First-principles data

NaLi2SbCl6 (R3); r2SCAN meta-GGA; hole mass (in the ab plane) 4.4 m_e
Ba2GeTe5 (Cm); r²SCAN+rVV10; hole mass (along b) 0.12 m_e; hole mass (at 4° from a) 0.63 m_e; hole mass (at 4° from the normal to the ab plane) 4.0 m_e
Cr2ZrO8 (Pmn21); r2SCAN meta-GGA; hole mass (along a) 3.4 m_e; hole mass (along c) 6.3 m_e; hole mass (along b) 9.6 m_e
Na3GaP2 (Ibam); r2SCAN meta-GGA; hole mass (along c) 0.57 m_e; hole mass (along b) 1.8 m_e; hole mass (along a) 3.7 m_e
BaAs (Immm); r²SCAN+rVV10; hole mass (along a) 0.40 m_e; hole mass (along c) 0.55 m_e; hole mass (along b) 0.76 m_e
KOsH2Cl8 (P-1); r²SCAN+rVV10; hole mass (at 4° from a) 2.6 m_e; hole mass (at 20° from c) 16 m_e
Sr2CeMnO6 (P2_1/c); r²SCAN+U; hole mass (at 3° from the normal to the ab plane) 5.1 m_e; hole mass (along b) 5.3 m_e; hole mass (at 3° from a) 5.8 m_e
Cs2Tl3Br5 (C2/m); r²SCAN+rVV10; hole mass (at 20° from the normal to the bc plane) 1.2 m_e; hole mass (at 20° from c) 3.5 m_e; hole mass (along b) 4.7 m_e
Ba3SrIrO6 (R-3c); r2SCAN meta-GGA; hole mass (in the ab plane) 3.5 m_e; hole mass (along c) 2.1 m_e
chloronitrobenzene (C6H4O2NCl) (P-1); r²SCAN+rVV10; hole mass (at 10° from a) 4.0 m_e; hole mass (at 10° from the normal to the ac plane) 9.3 m_e; hole mass (at 3° from the normal to the ab plane) 21 m_e
Ba2GeSb2 (P2_1/c); r²SCAN+rVV10; hole mass (at 9° from [101]) 0.47 m_e; hole mass (along b) 0.55 m_e; hole mass (at 17° from [10−1]) 0.99 m_e
RbTlAgBr6 (C2); r²SCAN+rVV10; hole mass (along b) 3.5 m_e; hole mass (along c) 13 m_e; hole mass (normal to the bc plane) 16 m_e
RbGeH (P2_1/m); r²SCAN+rVV10; hole mass (at 15° from [101]) 0.74 m_e; hole mass (along b) 1.8 m_e; hole mass (at 3° from [10−1]) 2.3 m_e
CsY(CO3)2 (C2/c); r2SCAN meta-GGA; hole mass (at 15° from [101]) 1.8 m_e; hole mass (along b) 4.1 m_e; hole mass (at 2° from [10−1]) 17 m_e
KNa2GdBr6 (R3); r²SCAN+rVV10; hole mass (in the ab plane) 5.6 m_e; hole mass (along c) 3.0 m_e
K2MgSnSe4 (I-42m); r²SCAN+rVV10; hole mass (in the ab plane) 0.81 m_e; hole mass (along c) 1.7 m_e
NaGdO2 (I4_1/amd); r2SCAN meta-GGA; hole mass (in the ab plane) 0.96 m_e
C15H13Cl2NOS (P-1); r²SCAN+rVV10; hole mass (at 18° from [1−11]) 6.6 m_e; hole mass (at 22° from [10−1]) 11 m_e
Tl3Tb2BiSe6 (C2/m); r²SCAN+rVV10; hole mass (at 6° from the normal to the ab plane) 0.24 m_e; hole mass (at 6° from a) 0.47 m_e; hole mass (along b) 0.51 m_e
PbB5O7F3 (Cmc2_1); r2SCAN meta-GGA; hole mass (along c) 1.4 m_e; hole mass (along b) 3.4 m_e; hole mass (along a) 4.2 m_e
Rb2CdSnSe4 (I-42m); r²SCAN+rVV10; hole mass (in the ab plane) 1.2 m_e; hole mass (along c) 1.4 m_e
TlBiTeSe (R3m); r²SCAN+rVV10; hole mass (in the ab plane) 0.17 m_e; hole mass (along c) 0.27 m_e
PbTaNbO6 (P-31c); r2SCAN meta-GGA; hole mass (in the ab plane) 0.74 m_e; hole mass (along c) 0.61 m_e
NiCo(TeO3)2 (C2); r²SCAN+U; hole mass (at 9° from the normal to the ab plane) 1.4 m_e; hole mass (along b) 3.7 m_e; hole mass (at 9° from a) 5.5 m_e
Na2CuF4 (P21/c); r2SCAN meta-GGA; hole mass (at 17° from [101]) 38 m_e
ZnNiF4 (Cmmm); r²SCAN+U; hole mass (along b) 1.7 m_e; hole mass (along c) 2.2 m_e; hole mass (along a) 2.6 m_e
BaHf(AsO4)2 (P-3); r2SCAN meta-GGA; hole mass (in the ab plane) 4.1 m_e; hole mass (along c) 6.2 m_e
NaSmSiO4 (Pnma); r2SCAN meta-GGA; hole mass (along b) 1.5 m_e; hole mass (along c) 3.7 m_e
Ba3SmInS6 (R-3c); r²SCAN+rVV10; hole mass (in the ab plane) 1.9 m_e; hole mass (along c) 2.5 m_e
ZnMnTeO6 (P-31c); r²SCAN+U; hole mass (in the ab plane) 6.0 m_e; hole mass (along c) 2.3 m_e
La3ONTe2 (Pnma); r²SCAN+rVV10; hole mass (along b) 0.33 m_e; hole mass (along c) 2.5 m_e; hole mass (along a) 4.6 m_e
CsScUS5 (Cmcm); r²SCAN+rVV10; hole mass (along a) 1.3 m_e